First-principles data

MACE-MPA-0 (machine-learned potential) run on Cd2Cu3S3Se2 (R3m, #160) finished: lowest optical phonon at the zone centre (negative if imaginary) = 28.14 cm⁻¹
r2SCAN meta-GGA run on HfB2 (hafnium diboride) (P6/mmm, #191), cell parameters taken from TaB2 finished: lowest optical phonon at the zone centre (negative if imaginary) = 507.5 cm⁻¹
DFT-LDA run on Cu2SeTe (P-6m2, #187) finished: lowest optical phonon at the zone centre (negative if imaginary) = 96.67 cm⁻¹
DFT (PBEsol) run on MgZnSSe (P3m1, #156) finished: lowest optical phonon at the zone centre (negative if imaginary) = 39.07 cm⁻¹, mean electronic relative permittivity = 5.484, long-wavelength refractive index (mean over directions) = 2.342
PBE+D3 run on monoclinic InSe (C2/m), +1.5% uniaxial strain along [010] finished: lowest optical phonon at the zone centre (negative if imaginary) = 49.83 cm⁻¹
MACE-MPA-0 (machine-learned potential) run on VWCrN3 (P3m1) finished: lowest optical phonon at the zone centre (negative if imaginary) = 113.2 cm⁻¹
GFN1-xTB (tight binding) run on GaP (gallium monophosphide), sheared by +1.5% between the [110] and [001] axes finished: lowest optical phonon at the zone centre (negative if imaginary) = 296.3 cm⁻¹
PW91 run on SnS2 (stannic sulfide), free-standing 2D crystal, in-plane εxx = εyy = +0.75% finished: lowest optical phonon at the zone centre (negative if imaginary) = 190.2 cm⁻¹
DFT (PBEsol) run on ScAlN2 (P3m1) finished: lowest optical phonon at the zone centre (negative if imaginary) = 207.4 cm⁻¹, mean electronic relative permittivity = 5.936
SevenNet-0+D3(BJ) (machine-learned potential) run on Hf2ZrS6 (R-3, #148), (0001) plane strained biaxially by +2%, remaining dimensions unchanged finished: lowest optical phonon at the zone centre (negative if imaginary) = 61.96 cm⁻¹
PET-OMat-S (machine-learned potential) run on zinc-blende MnN (F-43m), +1% biaxial strain in the (110) plane finished: lowest optical phonon at the zone centre (negative if imaginary) = 546.1 cm⁻¹
PET-OMAD-S (machine-learned potential) run on SnGe (Pmma, #51), sheared by +2.25% between the [100] and [010] axes finished: lowest optical phonon at the zone centre (negative if imaginary) = 45.00 cm⁻¹
SevenNet-0 (machine-learned potential) run on Mg2HfSiO6 (R3, #146) finished: lowest optical phonon at the zone centre (negative if imaginary) = 165.3 cm⁻¹
MACE-MPA-0 (machine-learned potential) run on Co2Ni3Si10 (I4/mmm) finished: lowest optical phonon at the zone centre (negative if imaginary) = 88.02 cm⁻¹
DFT (PBE) run on NaYZr2O6 (Amm2, #38) finished: lowest optical phonon at the zone centre (negative if imaginary) = -82.60 cm⁻¹
PET-OMat-S (machine-learned potential) run on MnFePd6 (Fm-3m, #225) finished: lowest optical phonon at the zone centre (negative if imaginary) = 59.91 cm⁻¹